Q: What does r2SCAN ΔSCF give for an O atom (neighbours Ga at 1.91 Å (which has 4 O), Ga at 2.01 Å (4 O), Zn at 2.07 Å (5 O), In at 2.16 Å (5 O); 2.56 Å from the defect) at an O vacancy holding one H (charge +1; as H on metal; the missing O was bonded to 3 In and 1 Ga; nearest metals Ga at 1.9 Å, In at 2.2 Å, In at 2.4 Å, In at 2.6 Å and Ga at 3.6 Å) in a-InGaZnO$_4$ (remark: not checked against measurements; a learned potential made the glass; without the cell's charged background, about 0.2 eV higher per unit of positive charge)?
A: The O 1s XPS binding energy shift vs. the mean over O atoms in the defect-free film is 0.85 eV.

Q: What does PBEsol ΔSCF on r2SCAN+rVV10 geometries give for an O atom (in C3H9O3Si; bonded to C and Si; accepting an H bond from O) of the adsorbed product of the step O-H* + SiPh(OMe)3 → O-Si(OMe)3* + C6H6 on amorphous SiO$_2$ with 4.1 OH groups/nm² (adsorbed at a surface density of 0.69 × 10¹⁴ per cm²) (remark: not checked against measurements; one small patch, and a learned potential made the glass; the surface is metastable, as it has a lower form; the product may have lower forms)?
A: The core-level O 1s binding-energy shift (relative to O bonded to C and Si in gaseous SiPh(OMe)3) is 0.69 eV.